First-principles data

InMo3Te3 (P63/m) was studied in r²SCAN+rVV10, where its enthalpy of formation equals -0.28 eV per atom.